Computed values

tungstenite (WS2) (space group P6_3/mmc, #194), C dopant on a S site (C(S)), 2H polytype, at the measured lattice, charge -1, C3v symmetry, local vibrational mode: the 2nd highest of 2
functional: r²SCAN
kinetic energy distribution (KED) fraction for the C atom in the defect: 0.93
vibration angle of the defect's C atom with respect to the c-axis: 2 deg

ZB InP, P-Be pair (P(In)–Be(In)), charge +1, Cs symmetry, local vibrational mode: the 3rd highest of 14 found about its light atoms
functional: r²SCAN
remark: further local modes may be missing; the cell may be too small
squared amplitude of the normalized mass-weighted eigenvector on a P atom 2.29 Å from the defect Be: 0.03
angle between ⟨110⟩ and the displacement of the defect P atom: 15 deg

monoclinic ZrO2 (space group P21/c), Hf on Zr's site next to Si on Zr's site, charge 0, C1 symmetry, local vibrational mode: the 2nd highest of 3
functional: r²SCAN
remark: the structure may be metastable in r2SCAN; may lie within the host's longitudinal optical band
normalized kinetic energy distribution (KED) weight in the mode for a neighboring O atom 1.66 Å away from the defect's Si: 0.42
normalized kinetic energy distribution (KED) weight in the mode for a neighboring O atom 1.67 Å away from the defect's Si: 0.29
kinetic energy distribution (KED) fraction for the Si atom in the defect: 0.17
normalized kinetic energy distribution (KED) weight in the mode for a neighboring O atom 1.64 Å away from the defect's Si: 0.06

wurtzite GaN, Be-Mn pair (Be(i)–Mn(Ga)), charge +1, Cs symmetry, local vibrational mode: the 5th highest of 7, in a phonon gap
functional: r²SCAN
squared amplitude of the normalized mass-weighted eigenvector on a Ga atom 2.62 Å from the defect Be: 0.02
vibration angle of the defect's Be atom with respect to the c-axis: 9 deg

2H-AlN, N-N pair (N(i)–N(i)), charge -2, Cs symmetry, local vibrational mode: the highest of 2
functional: r²SCAN
fraction of the mode's kinetic energy on the defect N whose nearest-N distance is the shorter: 0.62
mode kinetic energy fraction on N at 1.52 Å from the defect's N: 0.24
normalized kinetic energy distribution (KED) weight in the mode for a neighboring Al atom 1.77 Å away from the defect's N: 0.10
angle of the motion from the c axis for the defect's N with the shorter distance to its nearest N: 81 deg

zinc-blende AlAs (space group F-43m), O on As's site, charge +1, C3v symmetry, local vibrational mode: the 4th highest of 5, in a phonon gap
functional: r²SCAN
remark: the structure may be metastable in r2SCAN
kinetic energy distribution (KED) fraction for the O atom in the defect: 0.54
mode kinetic energy fraction on the top contributor of 3 nearby As atoms: 0.06
squared amplitude of the normalised mass-weighted eigenvector on a nearby As atom (2nd largest value among 3 such atoms): 0.06
fraction of the mode's kinetic energy on a nearby As atom (3rd largest contribution among 3 such atoms): 0.06
kinetic energy distribution (KED) fraction for the most strongly contributing of 3 Al atoms located 1.94 Å from the defect O: 0.06
mode kinetic energy fraction on Al at 1.94 Å from the defect O atom (2nd highest value among 3 such neighbors): 0.06

CuAu-I ordered In0.5Ga0.5As (space group P-4m2, #115), Zn-Si pair (Zn(Ga)–Si(In)), In and Ga in alternate (001) planes (the real alloy is mostly random), charge 0, C1 symmetry, local vibrational mode: the 2nd highest of 3
functional: r²SCAN
kinetic energy distribution (KED) fraction for the Si atom in the defect: 0.82
normalized kinetic energy distribution (KED) weight in the mode for a neighboring As atom 2.43 Å away from the defect's Si: 0.07
normalized kinetic energy distribution (KED) weight in the mode for a neighboring As atom 2.42 Å away from the defect's Si: 0.06
vibration angle of the defect's Si atom with respect to the c-axis: 71 deg

3C-SiC (space group F-43m), B on Si's site next to B on Si's site, 3C polytype, charge 0, Cs symmetry, local vibrational mode: the 3rd highest of 4, mostly of atoms other than the defect's B and B, in a phonon gap
functional: r²SCAN
maximum kinetic energy distribution (KED) fraction among the 3 carbon atoms 1.64 Å from the defect's boron: 0.40
mode KE fraction on one C at 1.64 Å from defect B (2nd highest of 3 values): 0.24
proportion of the vibrational mode's kinetic energy carried by the defect B with the larger separation from its closest C: 0.06
3rd highest kinetic energy distribution (KED) fraction among the 3 carbon atoms 1.64 Å from the defect's boron: 0.04

sapphire (Al2O3), C-C pair (C(O)–C(Al)), charge 0, C1 symmetry, local vibrational mode: the 2nd highest of 3
functional: r²SCAN
fraction of the mode's kinetic energy on the other of the two defect C atoms: 0.66
normalized kinetic energy distribution (KED) weight in the mode for a neighboring O atom 1.37 Å away from the defect's C: 0.17
normalized kinetic energy distribution (KED) weight in the mode for a neighboring O atom 1.38 Å away from the defect's C: 0.08
tilt of the oscillation direction away from the c-axis for the other C atom of the defect complex: 89 deg

molybdenite (MoS2) (space group P6_3/mmc, #194), C-C pair (C(S)–C(S)), 2H polytype, at the measured lattice, charge 0, D3h symmetry, local vibrational mode: the 5th highest of 5, mostly of atoms other than the defect's C and C, in a phonon gap
functional: r²SCAN
maximum kinetic energy distribution (KED) fraction among the 3 molybdenum atoms 2.02 Å from the defect's carbon: 0.23
mode KE fraction on one Mo at 2.02 Å from defect C (2nd highest of 3 values): 0.22
3rd highest kinetic energy distribution (KED) fraction among the 3 molybdenum atoms 2.02 Å from the defect's carbon: 0.22
mode kinetic energy fraction on one of the two defect C atoms: 0.02
fraction of the mode's kinetic energy on the other of the two defect C atoms: 0.02

polar orthorhombic HfO2 (space group Pca2_1, #29), H-N pair (H(i)–N(O)), charge +2, at a 3-fold site of O, C1 symmetry, local vibrational mode: the 3rd highest of 4, a bend or wag of H across its bond to N
functional: r²SCAN
kinetic energy distribution (KED) fraction for the H atom in the defect: 0.72
kinetic energy distribution (KED) fraction for the N atom in the defect: 0.22
normalized kinetic energy distribution (KED) weight in the mode for a neighboring O atom 1.50 Å away from the defect's N: 0.03

rhombohedral LaAlO3 (space group R-3c, #167), H-Mg pair (H(i)–Mg(Al)), charge 0, C1 symmetry, local vibrational mode: the 4th highest of 4, mostly of atoms other than the defect's H and Mg
functional: r²SCAN
remark: may depend on the cell's size and k-points; may lie within the host's longitudinal optical band
normalized kinetic energy distribution (KED) weight in the mode for a neighboring O atom 1.92 Å away from the defect's Mg: 0.50
normalized kinetic energy distribution (KED) weight in the mode for a neighboring O atom 1.95 Å away from the defect's Mg: 0.08
kinetic energy distribution (KED) fraction for the Mg atom in the defect: 0.04
normalized kinetic energy distribution (KED) weight in the mode for a neighboring O atom 2.00 Å away from the defect's Mg: 0.03
normalized kinetic energy distribution (KED) weight in the mode for a neighboring O atom 1.99 Å away from the defect's Mg: 0.03

monoclinic Ga2O3, Ca-Be pair (Ca(Ga)–Be(Ga)), charge 0, at a 6-fold site of Ga and a 4-fold site of Ga, C1 symmetry, local vibrational mode: the 2nd highest of 2, shared by the defect's O and Be
functional: r²SCAN
kinetic energy distribution (KED) fraction for the Be atom in the defect: 0.34
mode kinetic energy fraction on O at 1.51 Å from the defect's O: 0.31
kinetic energy distribution (KED) fraction for the O atom in the defect: 0.25
normalized kinetic energy distribution (KED) weight in the mode for a neighboring O atom 1.58 Å away from the defect's Be: 0.05

ordered Hf0.5Zr0.5O2 (space group Pc, #7), N-Mg pair (N(O)–Mg(Hf)), polar orthorhombic phase, Hf and Zr in alternate (001) planes, charge -1, at a 3-fold site of O, C1 symmetry, local vibrational mode: the only one, mainly a stretch of O-N
functional: r²SCAN
remark: may lie within the host's longitudinal optical band
kinetic energy distribution (KED) fraction for the N atom in the defect: 0.61
normalized kinetic energy distribution (KED) weight in the mode for a neighboring O atom 1.52 Å away from the defect's N: 0.34

cubic diamond (C), B-Al pair (B(C)–Al(C)), charge +1, nearly C3v symmetry, local vibrational mode: the highest of 2
functional: r²SCAN
kinetic energy distribution (KED) fraction for the B atom in the defect: 0.28
maximum kinetic energy distribution (KED) fraction among the 3 carbon atoms 1.52 Å from the defect's boron: 0.26
mode KE fraction on one C at 1.52 Å from defect B (2nd highest of 3 values): 0.13
3rd highest kinetic energy distribution (KED) fraction among the 3 carbon atoms 1.52 Å from the defect's boron: 0.04
angle between ⟨110⟩ and the displacement of the defect B atom: 18 deg

cubic GaAs, H-B pair (H(i)–B(Ga)), charge -1, C3v symmetry, local vibrational mode: the highest of 4, mainly a stretch of B-H
functional: r²SCAN
kinetic energy distribution (KED) fraction for the H atom in the defect: 0.92
kinetic energy distribution (KED) fraction for the B atom in the defect: 0.08
angle between ⟨111⟩ and the displacement of the defect H atom: 0 deg